| Compound | System | Functional | Remark | Result |
|---|---|---|---|---|
| amorphous HfO2 with 6.7 OH per nm² | reaction O-H* + HfCpCl3 → O-Hf(C5H5)Cl2* + HCl (HfCpCl3 = trichloro(cyclopentadienyl)hafnium) at a full inhibitor layer of aniline (bound by aniline + OH* → C6H6N* + H2O; 4.2 per nm²), 1.19 nm² cell | optB88-vdW//r2SCAN+rVV10 | not checked against measurements; a higher saddle may lie on the way; from a constrained structure, not a true saddle; one patch of a glass that a learned potential made; the products lie above the transition state | ETS relative to the separated reactants 1.78 eV; ETS(inhibited) − ETS(uninhibited), each at its best site 2.97 eV |
| bare W(110) | reaction HfCl4 → HfCl3* + Cl* at a full inhibitor layer of FC6H4NH2 (bound by FC6H4NH2 → C6H5NF* + ½ H2; 2.7 per nm²), less one molecule per cell,, 1.48 nm² cell | rev-vdW-DF2//r2SCAN+rVV10 | not checked against measurements; from a constrained structure, not a true saddle | ETS relative to the separated reactants -2.86 eV; ETS(inhibited) − ETS(uninhibited), each at its best site -0.24 eV |
| bare TiN(100) | reaction [C6H6N]* + WOCl4 → Cl* + [C6H6N]WOCl3 at a full inhibitor layer of aniline (bound by aniline → C6H6N* + ½ H2; 4.5 per nm²), 1.78 nm² cell | optB88-vdW//r2SCAN+rVV10 | not checked against measurements; from a constrained structure, not a true saddle; the top may be a constrained point on the way into the layer | ETS relative to the separated reactants 0.76 eV |
| clean Ru(0001) | reaction Ru(tmm)(CO)3 → Ru(tmm)(CO)2* + CO* (Ru(tmm)(CO)3 = tricarbonyl(trimethylenemethane)ruthenium) at a full inhibitor layer of butyltrihydroxysilane (bound by Si(nBu)(OH)3 → SiC4H11O3* + ½ H2; 5.1 per nm²), less one molecule per cell,, 1.57 nm² cell | optB88-vdW//r2SCAN+rVV10 | not checked against measurements; the reference layer relaxed to a lower form; the top may be a constrained point on the way into the layer | ETS relative to the separated reactants 0.12 eV; ETS(inhibited) − ETS(uninhibited), each at its best site 3.27 eV |
| clean Cu(111) | reaction [C2H3O2]* + Hf(OiPr)4 → OiPr* + [C2H3O2]Hf(OiPr)3* (Hf(OiPr)4 = tetraisopropoxohafnium) at a full inhibitor layer of acetic acid (bound by AcOH → C2H3O2* + ½ H2; 6.7 per nm²), 1.48 nm² cell | optB88-vdW//r2SCAN+rVV10 | not checked against measurements; a lower path may exist | ETS relative to the separated reactants 1.85 eV; activation energy from the adsorbed state 2.93 eV |
| amorphous SiO2 surface bearing 4.1 OH groups per nm² | reaction O-H* + Ru(tmm)(CO)3 → O-Ru(CO)3(tmm·H)* (Ru(tmm)(CO)3 = tricarbonyl(trimethylenemethane)ruthenium) at a full inhibitor layer of benzoic acid (bound by PhCOOH + OH* → C7H5O2* + H2O; 3.4 per nm²), 1.45 nm² cell | optB88-vdW//r2SCAN+rVV10 | not checked against measurements; from a constrained structure, not a true saddle; one patch of a glass that a learned potential made; other bonds change too; the slab has a lower form | ETS relative to the separated reactants 2.32 eV; activation energy from the adsorbed state 3.11 eV; ETS(inhibited) − ETS(uninhibited), each at its best site 2.42 eV |